## Zr2Pt3NiSi4 (space group P-4m2), Zn substituting for Ni, 1 in 4
mBEEF results
remark: doubtful: it includes the strain energy of another functional's geometry
substitution energy: 1.10 eV

## La4RuZn2 (space group #12), Pd(Ru), 1-in-4 replacement
PET-OMat-S (machine-learned potential) results
substitution energy: -0.67 eV